Within r2SCAN, Nb$_6$RhSn [Pm$\bar{3}$] (remark: metallic, and in good metals electrons carry most of the heat) is found to have a K/G of 2.56, a longitudinal sound velocity of 5.60 km s⁻¹, a speed of sound (transverse waves) of 2.84 km s⁻¹, an average sound velocity of 3.18 km s⁻¹, a Debye temp. of 362 K and a minimum lattice thermal conductivity κ$_{min}$ of 0.92 W/m-K.

Within r2SCAN, Ti$_9$Zn$_2$Al [P4/mmm] (remark: metallic, and in good metals electrons carry most of the heat) is found to have a K/G of 1.76, a longitudinal sound velocity of 6.17 km s⁻¹, a speed of sound (transverse waves) of 3.51 km s⁻¹, an average sound velocity of 3.90 km s⁻¹, a Debye temp. of 459 K and a minimum lattice thermal conductivity κ$_{min}$ of 1.1 W/m-K.